Relaxed structures from a DFT study of these cases:
- a 2-atom Zn cluster on bare TiN(100)
- a single Zn adatom on bare TiN(100)
- a 3-atom Zn cluster on bare TiN(100)
- a 4-atom Zn cluster on bare TiN(100)
- a 5-atom Zn cluster on bare TiN(100)
- a 6-atom Zn cluster on bare TiN(100)

They can include metastable forms and reference structures, such as a clean host or a free molecule. Learned potentials proposed many of the starting structures, and made any amorphous part.

A slab (N52Ti52Zn6), relaxed in RPBE with the first 52 atoms held:
110
Lattice="10.77 0 0 0 10.77 0 0 0 24.9" pbc="T T F"
N 0 0 2
Ti 2.071 0.414 2
N 4.142 0.828 2
Ti 6.214 1.243 2
N 8.285 1.657 2
Ti 10.356 2.071 2
N 1.657 2.485 2
Ti 3.728 2.9 2
N 5.799 3.314 2
Ti 7.87 3.728 2
N 9.942 4.142 2
Ti 1.243 4.556 2
N 3.314 4.971 2
Ti 5.385 5.385 2
N 7.456 5.799 2
Ti 9.527 6.214 2
N 0.828 6.628 2
Ti 2.9 7.042 2
N 4.971 7.456 2
Ti 7.042 7.87 2
N 9.113 8.285 2
Ti 0.414 8.699 2
N 2.485 9.113 2
Ti 4.556 9.527 2
N 6.628 9.942 2
Ti 8.699 10.356 2
Ti 0 0 4.112
N 2.071 0.414 4.112
Ti 4.142 0.828 4.112
N 6.214 1.243 4.112
Ti 8.285 1.657 4.112
N 10.356 2.071 4.112
Ti 1.657 2.485 4.112
N 3.728 2.9 4.112
Ti 5.799 3.314 4.112
N 7.87 3.728 4.112
Ti 9.942 4.142 4.112
N 1.243 4.556 4.112
Ti 3.314 4.971 4.112
N 5.385 5.385 4.112
Ti 7.456 5.799 4.112
N 9.527 6.214 4.112
Ti 0.828 6.628 4.112
N 2.9 7.042 4.112
Ti 4.971 7.456 4.112
N 7.042 7.87 4.112
Ti 9.113 8.285 4.112
N 0.414 8.699 4.112
Ti 2.485 9.113 4.112
N 4.556 9.527 4.112
Ti 6.628 9.942 4.112
N 8.699 10.356 4.112
N 0.001 0 6.303
Ti 2.067 0.408 6.28
N 4.141 0.829 6.277
Ti 6.214 1.245 6.267
N 8.285 1.657 6.281
Ti 10.357 2.078 6.276
N 1.657 2.484 6.288
Ti 3.723 2.908 6.279
N 5.8 3.316 6.281
Ti 7.875 3.736 6.275
N 9.941 4.142 6.293
Ti 1.242 4.556 6.277
N 3.314 4.971 6.293
Ti 5.381 5.39 6.274
N 7.455 5.801 6.303
Ti 9.527 6.216 6.297
N 0.829 6.626 6.288
Ti 2.898 7.043 6.294
N 4.971 7.457 6.301
Ti 7.049 7.869 6.277
N 9.114 8.284 6.295
Ti 0.416 8.694 6.295
N 2.485 9.112 6.295
Ti 4.548 9.521 6.277
N 6.627 9.942 6.278
Ti 8.707 10.35 6.279
Ti 4.142 0.834 8.303
Ti 8.284 1.654 8.307
Ti 1.658 2.485 8.333
Ti 5.801 3.316 8.307
Ti 0.835 6.591 8.348
Ti 6.624 9.945 8.303
Ti 10.769 0.017 8.354
Ti 9.936 4.132 8.369
N 1.246 4.543 8.413
Ti 3.321 4.963 8.37
Ti 7.445 5.801 8.356
N 9.529 6.204 8.411
N 2.902 7.032 8.411
Ti 4.98 7.462 8.354
Ti 9.1 8.298 8.375
N 0.414 8.699 8.395
Ti 2.494 9.128 8.377
N 2.078 0.421 8.471
N 6.214 1.246 8.47
N 10.351 2.059 8.475
N 3.737 2.889 8.467
N 7.86 3.72 8.461
N 5.395 5.381 8.469
N 7.027 7.883 8.466
N 4.567 9.546 8.455
N 8.688 10.363 8.467
Zn 0.431 8.568 10.698
Zn 9.411 6.518 10.803
Zn 2.871 7.379 10.8
Zn 10.764 4.328 11.309
Zn 2.487 4.843 11.307
Zn 0.813 6.646 12.644

A slab (N52Ti52Zn6), relaxed in PBEsol with the first 52 atoms held:
110
Lattice="10.77 0 0 0 10.77 0 0 0 24.9" pbc="T T F"
N 0 0 2
Ti 2.071 0.414 2
N 4.142 0.828 2
Ti 6.214 1.243 2
N 8.285 1.657 2
Ti 10.356 2.071 2
N 1.657 2.485 2
Ti 3.728 2.9 2
N 5.799 3.314 2
Ti 7.87 3.728 2
N 9.942 4.142 2
Ti 1.243 4.556 2
N 3.314 4.971 2
Ti 5.385 5.385 2
N 7.456 5.799 2
Ti 9.527 6.214 2
N 0.828 6.628 2
Ti 2.9 7.042 2
N 4.971 7.456 2
Ti 7.042 7.87 2
N 9.113 8.285 2
Ti 0.414 8.699 2
N 2.485 9.113 2
Ti 4.556 9.527 2
N 6.628 9.942 2
Ti 8.699 10.356 2
Ti 0 0 4.112
N 2.071 0.414 4.112
Ti 4.142 0.828 4.112
N 6.214 1.243 4.112
Ti 8.285 1.657 4.112
N 10.356 2.071 4.112
Ti 1.657 2.485 4.112
N 3.728 2.9 4.112
Ti 5.799 3.314 4.112
N 7.87 3.728 4.112
Ti 9.942 4.142 4.112
N 1.243 4.556 4.112
Ti 3.314 4.971 4.112
N 5.385 5.385 4.112
Ti 7.456 5.799 4.112
N 9.527 6.214 4.112
Ti 0.828 6.628 4.112
N 2.9 7.042 4.112
Ti 4.971 7.456 4.112
N 7.042 7.87 4.112
Ti 9.113 8.285 4.112
N 0.414 8.699 4.112
Ti 2.485 9.113 4.112
N 4.556 9.527 4.112
Ti 6.628 9.942 4.112
N 8.699 10.356 4.112
N 0.001 0.003 6.244
Ti 2.067 0.415 6.217
N 4.139 0.83 6.221
Ti 6.211 1.243 6.198
N 8.285 1.655 6.221
Ti 10.36 2.083 6.21
N 1.656 2.485 6.238
Ti 3.717 2.911 6.212
N 5.799 3.314 6.221
Ti 7.875 3.734 6.201
N 9.939 4.14 6.228
Ti 1.243 4.551 6.209
N 3.316 4.969 6.227
Ti 5.38 5.387 6.2
N 7.455 5.8 6.241
Ti 9.53 6.213 6.232
N 0.83 6.623 6.21
Ti 2.898 7.038 6.23
N 4.973 7.456 6.241
Ti 7.049 7.869 6.206
N 9.116 8.284 6.235
Ti 0.418 8.694 6.232
N 2.486 9.114 6.236
Ti 4.547 9.522 6.207
N 6.626 9.942 6.22
Ti 8.707 10.348 6.21
Ti -0.001 0.034 8.241
Ti 4.14 0.839 8.203
Ti 8.278 1.647 8.202
Ti 5.804 3.311 8.201
Ti 7.434 5.792 8.243
Ti 0.844 6.549 8.212
Ti 4.997 7.461 8.244
Ti 6.617 9.945 8.2
N 6.213 1.244 8.35
Ti 1.657 2.506 8.262
N 3.748 2.886 8.344
N 7.855 3.714 8.335
Ti 9.916 4.108 8.28
N 1.246 4.544 8.283
Ti 3.347 4.952 8.28
N 5.402 5.379 8.344
N 9.525 6.208 8.295
N 2.905 7.039 8.294
Ti 9.084 8.315 8.259
N 0.413 8.704 8.295
Ti 2.503 9.149 8.263
N 4.565 9.545 8.347
N 2.077 0.421 8.361
N 10.342 2.052 8.352
N 7.03 7.881 8.356
N 8.688 10.363 8.353
Zn 9.604 6.29 10.38
Zn 2.798 7.091 10.381
Zn 0.48 8.364 10.361
Zn 0.091 4.146 10.913
Zn 2.468 4.63 10.914
Zn 0.871 6.399 11.893
